Simulation summary

BeGePAs (space group I212121, #24); PBEsol; V/N: 18.4 Å^3/atom